{"compound": "C6Br6", "space_group": "P21/c", "system": "+1.5% biaxial strain in (100), no Poisson relaxation", "method": "N12", "CBM effective mass [mₑ]": 0.67}